Simulation summary

We ran LDA on ordered Zn₀.₅Cd₀.₅CO₃ (R3̄, rhombohedral) and found that its directionally averaged hole effective mass (harmonic mean) is 1.695 m_0. When HfZr5N6 (P-6m2) (-1% biaxial strain in the (10-10) plane) is calculated with r2SCAN, the lattice parameter c is 16.28 angstrom, the D_calc is 8.427 g/cm3, the mean nearest-neighbour distance is 2.267 angstrom, the d_min(Zr–first shell) is 2.272 angstrom, the first-shell Zr bond distance (max.) is 2.302 angstrom and the strain along the (101̄0) plane normal is 0.526 %. When CaMgCl₄ (P3̄m1, trigonal) is calculated with PBE+D3(BJ), the lattice constant a is 3.833 angstrom, the lattice parameter c is 11.69 angstrom, the D_calc is 2.302 g/cm3 and the mean nearest-neighbour distance is 2.627 angstrom. When YScInN₃ (P3m1, trigonal) is calculated with PBEsol, the lattice constant a is 3.322 angstrom, the lattice parameter c is 7.950 angstrom, the D_calc is 6.353 g/cm3, the mean nearest-neighbour distance is 2.306 angstrom, the d_min(Sc–first shell) is 2.253 angstrom and the first-shell Sc bond distance (max.) is 2.317 angstrom.